Simulation summary

BF3 adsorbed on bare Mo(110), coverage 0.89 per nm², intact by r²SCAN+rVV10 -> shortest B(adsorbate)-Mo(surface) bond length 2.47 Å, shortest F(adsorbate)-Mo(surface) bond length 2.33 Å, largest B-F bond length change upon adsorption 0.096 Å